Calculated properties

Ga₂O₃ in the amorphous state, Ga atom (bonded to 4 O at 1.84 to 1.86 Å) (the lower in coupling of 2 such), defect-free, quenched sample 8 | HSE06 on r²SCAN geometries (remark: such values missed their lab check; a learned potential made the glass) | ⁷¹Ga quadrupolar coupling constant C_Q -22.8 MHz
In-Ga-Zn oxide (amorphous, 3:2:1 metal atomic ratio), Ga atom (bonded to 5 O at 1.85 to 2.07 Å), defect-free, quenched sample 5 | r2SCAN (remark: such values missed their lab check; a learned potential made the glass) | ⁷¹Ga quadrupolar coupling constant C_Q 20.1 MHz | EFG asymmetry parameter η 0.69
amorphous In-Ga-O with In:Ga = 1:2, Ga atom (bonded to 5 O; to 4 O without the defect; 3.71 Å from the defect) at interstitial H (charge +1; as a hydroxyl; nearest metals Ga at 2.6 Å, Ga at 2.6 Å, Ga at 2.7 Å, Ga at 3.1 Å and In at 3.3 Å) | LAK on r²SCAN geometries (remark: such values missed their lab check; a learned potential made the glass; includes a lasting rearrangement of the glass) | ⁷¹Ga quadrupolar coupling constant C_Q -26.3 MHz
amorphous Ga-Zn oxide (Ga:Zn = 1:2), Ga atom (bonded to 4 O; 3.30 Å from the defect) at an O vacancy holding two H (charge 0; as two H on metals; the missing O was bonded to 2 Ga and 1 Zn; nearest metals Zn at 1.7 Å, Ga at 2.3 Å, Ga at 2.3 Å, Zn at 3.4 Å and Ga at 3.4 Å) | LAK on r²SCAN geometries (remark: such values missed their lab check; a learned potential made the glass) | ⁷¹Ga quadrupolar coupling constant C_Q 10.5 MHz
a-InGaZnO₄ model prepared by cooling at 3 K/ps, Ga atom (with a share of the trapped electrons; neighbours O at 1.85, 1.93 and 2.03 Å; nearest metal Ga at 2.54 Å; 1.59 Å from the defect) at an O vacancy with one H 2.2 Å away (charge -1; as H on metal; the missing O was bonded to 2 Ga and 1 Zn; the metals nearest to the vacant site are Ga at 1.6 Å, Ga at 1.6 Å, Zn at 2.1 Å, Ga at 3.2 Å and Zn at 3.4 Å) | HSE06 on r²SCAN geometries (remark: such values missed their lab check; a learned potential made the glass; metals trap two of the electrons, and in HSE06 such forms are almost never as stable as charge +1) | ⁷¹Ga quadrupolar coupling constant C_Q -29.2 MHz | EFG asymmetry parameter η 0.54
amorphous In-Ga-O with In:Ga = 1:5, Ga atom (bonded to 5 O at 1.89 to 2.01 Å), defect-free, quenched sample 3 | r2SCAN (remark: such values missed their lab check; a learned potential made the glass) | ⁷¹Ga quadrupolar coupling constant C_Q 17.4 MHz | EFG asymmetry parameter η 0.56
amorphous In-Ga-O with In:Ga = 1:1, Ga atom (bonded to 5 O; to 6 O without the defect; 2.24 Å from the defect) at an O vacancy with one H 3.2 Å away (charge -1; as H on metal; the missing O was bonded to 1 In and 2 Ga; the metals nearest to the vacant site are In at 1.7 Å, Ga at 1.7 Å, Ga at 2.2 Å, Ga at 2.6 Å and Ga at 3.5 Å) | HSE06 on r²SCAN geometries (remark: such values missed their lab check; a learned potential made the glass; metals trap two of the electrons, and in HSE06 such forms are almost never as stable as charge +1; includes a lasting rearrangement of the glass) | ⁷¹Ga quadrupolar coupling constant C_Q -21.0 MHz
amorphous In-Ga-O with In:Ga = 3:1, Ga atom (bonded to 4 O at 1.85 to 1.89 Å), defect-free, quenched sample 7 | r2SCAN (remark: such values missed their lab check; a learned potential made the glass) | ⁷¹Ga quadrupolar coupling constant C_Q -9.5 MHz | EFG asymmetry parameter η 0.63
amorphous In-Ga-Zn oxide (In:Ga:Zn = 1:4:1), Ga atom (bonded to 5 O at 1.87 to 2.07 Å), defect-free, quenched sample 4 | r2SCAN (remark: such values missed their lab check; a learned potential made the glass) | ⁷¹Ga quadrupolar coupling constant C_Q -18.8 MHz | EFG asymmetry parameter η 0.63
amorphous In-Ga-Zn oxide (In:Ga:Zn = 2:1:3), Ga atom (bonded to 4 O at 1.84 to 1.88 Å), defect-free, quenched sample 6 | HSE06 on r²SCAN geometries (remark: such values missed their lab check; a learned potential made the glass) | ⁷¹Ga quadrupolar coupling constant C_Q 9.0 MHz
In-Ga-Zn oxide (amorphous, 2:3:1 metal atomic ratio), Ga atom (bonded to 5 O at 1.81 to 2.06 Å), defect-free, quenched sample 6 | r2SCAN (remark: such values missed their lab check; a learned potential made the glass) | ⁷¹Ga quadrupolar coupling constant C_Q -36.7 MHz | EFG asymmetry parameter η 0.40
amorphous In-Ga-O with In:Ga = 2:1, Ga atom (bonded to 4 O at 1.80 to 1.97 Å), defect-free, quenched sample 5 | r2SCAN (remark: such values missed their lab check; a learned potential made the glass) | ⁷¹Ga quadrupolar coupling constant C_Q 30.9 MHz | EFG asymmetry parameter η 0.63
In-Ga-Zn oxide (amorphous, 1:1:2 metal atomic ratio), Ga atom (neighbours O at 1.81, 1.86, 1.87 and 1.88 Å; nearest metal Ga at 3.06 Å; 2.45 Å from the defect) at interstitial H (charge +1; as a hydroxyl; nearest metals Ga at 2.5 Å, Zn at 2.6 Å, Ga at 2.7 Å, In at 2.7 Å and In at 2.8 Å) | LAK on r²SCAN geometries (remark: such values missed their lab check; a learned potential made the glass; includes a lasting rearrangement of the glass) | ⁷¹Ga quadrupolar coupling constant C_Q -11.5 MHz | EFG asymmetry parameter η 0.70
amorphous Ga-Zn-O with Ga:Zn = 2:1, Ga atom (neighbours O at 1.85, 1.86, 1.90 and 1.92 Å; nearest metal Ga at 2.87 Å; 1.82 Å from the defect) at an O vacancy (charge +2; the missing O was bonded to 2 Ga and 1 Zn; nearest metals Ga at 1.8 Å, Zn at 2.3 Å, Ga at 2.4 Å, Ga at 3.1 Å and Ga at 3.1 Å) | HSE06 on r²SCAN geometries (remark: such values missed their lab check; a learned potential made the glass) | ⁷¹Ga quadrupolar coupling constant C_Q 34.6 MHz | EFG asymmetry parameter η 0.14
amorphous In-Ga-Zn oxide (In:Ga:Zn = 2:1:1), Ga atom (with a share of the trapped electrons; neighbours O at 1.99, 2.05, 2.06 and 2.18 Å; nearest metal Ga at 2.64 Å; 1.58 Å from the defect) at an O vacancy with one H 2.1 Å away (charge -1; as H on metal; the missing O was bonded to 2 Ga and 1 Zn; the metals nearest to the vacant site are Ga at 1.6 Å, Zn at 1.9 Å, Ga at 1.9 Å, Ga at 2.7 Å and Zn at 3.4 Å) | LAK on r²SCAN geometries (remark: such values missed their lab check; a learned potential made the glass; it may ionize in a larger cell; metals trap two of the electrons, and in HSE06 such forms are almost never as stable as charge +1) | ⁷¹Ga quadrupolar coupling constant C_Q -16.5 MHz | EFG asymmetry parameter η 0.47
In-Ga-Zn oxide (amorphous, 2:1:2 metal atomic ratio), Ga atom (bonded to 4 O; 3.94 Å from the defect) at an O vacancy holding one H (charge -1; as H on metal; the missing O was bonded to 2 In and 2 Zn; nearest metals In at 2.0 Å, Zn at 2.0 Å, In at 2.1 Å, Zn at 2.3 Å and Ga at 3.4 Å) | HSE06 on r²SCAN geometries (remark: such values missed their lab check; a learned potential made the glass; it may ionize in a larger cell; metals trap two of the electrons, and in HSE06 such forms are almost never as stable as charge +1) | ⁷¹Ga quadrupolar coupling constant C_Q 13.7 MHz
amorphous Ga-Zn-O with Ga:Zn = 5:1, Ga atom (bonded to 4 O; 3.96 Å from the defect) at an O vacancy holding two H (charge +2; as one H on metal and a hydroxyl; the missing O was bonded to 2 Ga and 1 Zn; nearest metals Ga at 1.8 Å, Ga at 2.1 Å, Zn at 2.5 Å, Ga at 2.9 Å and Ga at 3.1 Å) | LAK on r²SCAN geometries (remark: such values missed their lab check; a learned potential made the glass) | ⁷¹Ga quadrupolar coupling constant C_Q 10.3 MHz
In-Ga-Zn oxide (amorphous, 10:1:1 metal atomic ratio), Ga atom (bonded to 4 O; 2.86 Å from the defect) at interstitial H (charge -1; as a hydroxyl; nearest metals In at 2.5 Å, In at 2.7 Å, In at 2.8 Å, Ga at 2.8 Å and Ga at 2.9 Å) | LAK on r²SCAN geometries (remark: such values missed their lab check; a learned potential made the glass; it may ionize in a larger cell; metals trap two of the electrons, and in HSE06 such forms are almost never as stable as charge +1) | ⁷¹Ga quadrupolar coupling constant C_Q 16.2 MHz
amorphous Ga-Zn-O with Ga:Zn = 1:5, Ga atom (bonded to 4 O at 1.79 to 1.88 Å) (the higher in coupling of 2 such), defect-free, quenched sample 5 | HSE06 on r²SCAN geometries (remark: such values missed their lab check; a learned potential made the glass) | ⁷¹Ga quadrupolar coupling constant C_Q 16.8 MHz
In-Ga-Zn oxide (amorphous, 1:3:2 metal atomic ratio), Ga atom (bonded to 4 O at 1.83 to 1.89 Å) (the lower in coupling of 2 such), defect-free, quenched sample 8 | r2SCAN (remark: such values missed their lab check; a learned potential made the glass) | ⁷¹Ga quadrupolar coupling constant C_Q -7.7 MHz | EFG asymmetry parameter η 0.76